Calculated properties

harmonic transition-state theory on RPBE//rev-vdW-DF2 run on the reaction SiH3N(CH3)2* → SiH2N(CH3)2* + H* on Si-terminated hexagonal MoSi2(10-11) (remark: the reactant is unbound in this method, so this means little) finished: log10 of the forward rate constant in s⁻¹ at 200 °C = 4.2, log10 of the forward rate constant in s⁻¹ at 300 °C = 5.4, log10 of the forward rate constant in s⁻¹ at 400 °C = 6.2
transition-state theory on optB88-vdW//r2SCAN+rVV10 run on bare (0001) face of ruthenium, reaction CHO2* → CHO* + O* at a full inhibitor layer of HCOOH (bound by HCOOH → CHO2* + ½ H2; 7.6 per nm²), 1.57 nm² of surface per supercell (remark: r2SCAN+rVV10 missed its lab check on layers' densities and losses; a higher saddle may lie on the way; the product can fall back, so it assumes a further step that takes 1 s; the products may lie far above their lowest places; with estimated vibrations) finished: log10 of the net rate per site in s⁻¹ at 150 °C, for this reaction in the absence of competing ones = -21.9, log10 of the net rate per site in s⁻¹ at 250 °C, for this reaction in the absence of competing ones = -17.8, log10 of the net rate per site in s⁻¹ at 350 °C, for this reaction in the absence of competing ones = -15.0, log10 of the net rate per site in s⁻¹ at 450 °C, for this reaction in the absence of competing ones = -12.9
ωB97M-V//r2SCAN+rVV10 run on β-Si3N4(0001) terminated with 6.0 NH2/nm² and 6.0 NH/nm², etch step (*N)2(*NH)Si(NH2) + HF(g) → (*N)2(*NH)SiF + NH3(g) (HF replacing NH2, with a neighbouring group of the surface as the proton's relay), periodic surface cell, 1.50 nm² in area (remark: not checked against measurements) finished: initial-state adsorption energy E_ads (negative values indicate binding) = -0.68 eV, overall reaction energy, separated reactants to separated products = -0.97 eV, reaction energy from the separated reactants to the adsorbed products, before desorption = -1.36 eV, energy of the desorbed gaseous product relative to its adsorbed state = 0.39 eV
r2SCAN+rVV10 run on chlorine adatom on the clean GaSb (110) surface, coverage of 0.63 × 10¹⁴ cm⁻² (remark: a self-trapped state could be lower; the gap nearly closes, so it's sensitive to the cell and method) finished: shortest bond length between an Cl atom of the adsorbate and an Ga atom of the surface = 2.21 Å